Computed values

Si(111) whose top-layer Si atoms each carry one H, etch step (*Si)SiF3 + H2O(g) → *SiH + SiF3(OH)(g) (H2O breaking the last Si-Si back bond), 1.15 nm² surface cell
functional: transition-state theory on HSE06-D3(BJ)//r2SCAN+rVV10
remark: r2SCAN+rVV10 missed its lab check on barriers
base-10 logarithm of the forward rate per unoccupied site in s⁻¹, from the gas at 1 Torr, 25 °C: -20.3
base-10 logarithm of the forward rate per unoccupied site in s⁻¹, from the gas at 1 Torr, 250 °C: -10.6
base-10 logarithm of the forward rate per unoccupied site in s⁻¹, from the gas at 1 Torr, 600 °C: -5.2
log10 of the unimolecular rate constant in s⁻¹ at 25 °C, adsorbed state to transition state: -13.5

α-cristobalite SiO2(101) with 4.9 single silanols per nm², etch step (*O)3SiCl + HF(g) → (*O)3SiF + HCl(g) (HF replacing Cl), 1.63 nm² cell
functional: transition-state theory on rev-vdW-DF2//r2SCAN+rVV10
remark: r2SCAN+rVV10 missed its lab check on barriers; a higher saddle may lie on the way
log10 of the forward rate per vacant site (s⁻¹) from the gas at a reactant partial pressure of 1 Torr and 25 °C: -15.6
log10 of the forward rate per vacant site (s⁻¹) from the gas at a reactant partial pressure of 1 Torr and 250 °C: -7.8
log10 of the forward rate per vacant site (s⁻¹) from the gas at a reactant partial pressure of 1 Torr and 600 °C: -3.5
common logarithm of the rate coefficient in s⁻¹ for crossing the barrier from the adsorbed state at 25 °C: -15.5
common logarithm of the rate coefficient in s⁻¹ for crossing the barrier from the adsorbed state at 250 °C: -3.3
common logarithm of the rate coefficient in s⁻¹ for crossing the barrier from the adsorbed state at 600 °C: 3.2

β-Si3N4 (0001) surface with NH2 and NH densities of 6.0 and 6.0 nm⁻², respectively, reaction N-Ta(NMe2)4* + NH3 → N-Ta(NH2)(NMe2)3* + HNMe2 (co-reactant's ligand exchange; following N-H* + Ta(NMe2)5 → N-Ta(NMe2)4* + HNMe2; the grafted Ta is bonded to one NH of the surface), 1.50 nm² surface cell
functional: transition-state theory on r2SCAN+rVV10
remark: this method missed its lab check on barriers
log10 of the rate in s⁻¹ per unoccupied site for gas-phase reactant at 1 Torr crossing the barrier at 100 °C: -4.8
log10 of the rate in s⁻¹ per unoccupied site for gas-phase reactant at 1 Torr crossing the barrier at 200 °C: -3.5
log10 of the rate in s⁻¹ per unoccupied site for gas-phase reactant at 1 Torr crossing the barrier at 300 °C: -2.6
log10 of the rate in s⁻¹ per unoccupied site for gas-phase reactant at 1 Torr crossing the barrier at 400 °C: -1.9
log10 of the rate coefficient in s⁻¹ for crossing the barrier out of the adsorbed state at 100 °C: 0.8
log10 of the rate coefficient in s⁻¹ for crossing the barrier out of the adsorbed state at 200 °C: 2.9

clean Ge-terminated Si(001)-(2×1), reaction GeH4(g) → GeH3* + H* (dissociative adsorption) at the two atoms of one dimer (bare Ge and bare Ge), 2.36 nm² surface cell
functional: transition-state theory on HSE06-D3(BJ)//r2SCAN+rVV10
remark: r2SCAN+rVV10 missed its lab check on barriers
log10 of the rate in s⁻¹ per unoccupied site for gas-phase reactant at 1 Torr crossing the barrier at 400 °C: 1.2
log10 of the rate in s⁻¹ per unoccupied site for gas-phase reactant at 1 Torr crossing the barrier at 600 °C: 1.7
log10 of the rate in s⁻¹ per unoccupied site for gas-phase reactant at 1 Torr crossing the barrier at 800 °C: 2.0
log10 of the rate in s⁻¹ per unoccupied site for gas-phase reactant at 1 Torr crossing the barrier at 1000 °C: 2.3
log10 of the rate coefficient in s⁻¹ for crossing the barrier out of the adsorbed state at 400 °C: 7.2
log10 of the rate coefficient in s⁻¹ for crossing the barrier out of the adsorbed state at 600 °C: 8.3

monolayer h-BN, etch step ClF3(g) → ClF2 (near the surface, with no covalent bond to it) + F (on 1 B), where the ClF2 is held as an anion (ClF3 breaking its Cl-F bond), 1.35 nm² surface cell
functional: transition-state theory on rev-vdW-DF2//r2SCAN+rVV10
remark: not checked against measurements; a spin crossing wasn't calculated; its electronic state is in doubt
log10 of the forward rate per vacant site (s⁻¹) from the gas at a reactant partial pressure of 1 Torr and 25 °C: -0.3
log10 of the forward rate per vacant site (s⁻¹) from the gas at a reactant partial pressure of 1 Torr and 250 °C: 0.8
log10 of the forward rate per vacant site (s⁻¹) from the gas at a reactant partial pressure of 1 Torr and 600 °C: 1.6
common logarithm of the rate coefficient in s⁻¹ for crossing the barrier from the adsorbed state at 25 °C: 4.2
common logarithm of the rate coefficient in s⁻¹ for crossing the barrier from the adsorbed state at 250 °C: 8.0
common logarithm of the rate coefficient in s⁻¹ for crossing the barrier from the adsorbed state at 600 °C: 10.0

otherwise H-terminated Ge(110), reaction SiH3Cl(g) → SiH2Cl* + H* (dissociative adsorption) at two bonded surface atoms (bare Ge and bare Ge), 1.36 nm² surface cell
functional: transition-state theory on HSE06-D3(BJ)//r2SCAN+rVV10 with a ωB97M-V cluster correction
remark: r2SCAN+rVV10 missed its lab check on barriers
log10 of the rate in s⁻¹ per unoccupied site for gas-phase reactant at 1 Torr crossing the barrier at 300 °C: -1.9
log10 of the rate in s⁻¹ per unoccupied site for gas-phase reactant at 1 Torr crossing the barrier at 400 °C: -1.4
log10 of the rate in s⁻¹ per unoccupied site for gas-phase reactant at 1 Torr crossing the barrier at 500 °C: -1.0
log10 of the rate coefficient in s⁻¹ for crossing the barrier out of the adsorbed state at 300 °C: 5.2
log10 of the rate coefficient in s⁻¹ for crossing the barrier out of the adsorbed state at 400 °C: 6.2
log10 of the rate coefficient in s⁻¹ for crossing the barrier out of the adsorbed state at 500 °C: 6.9